Hf3 O8 Sn1 (P-43m)
functional: hybrid DFT (HSE06)
density: 9.819 g/cm³
mean distance to the nearest neighbour: 2.054 Å
lattice constant a: 5.095 Å
mean distance from the Hf site to its 8 nearest neighbours: 2.208 Å

ordered In0.5Al0.5N (R-3m), +3.6% biaxial strain in the (0001) plane
functional: DSH
calculated smallest direct gap: 2.701 eV
measured: In0.5Al0.5N (alloy, wurtzite, P63mc): optical gap = 2.56 eV (film, sputtered on sapphire, degenerate n-type 10^20-10^21 cm-3, Burstein-Moss shifted)